{"formula": "bilayer with GaSe on top of WSe2", "xc": "r²SCAN+rVV10 with HSE06 band edges", "conduction band offset (GaSe relative to WSe2) [eV]": 0.167}
{"formula": "bilayer with YOI on top of PtTe2", "xc": "r²SCAN+rVV10 with HSE06 band edges", "conduction band offset (YOI relative to PtTe2) [eV]": 1.42}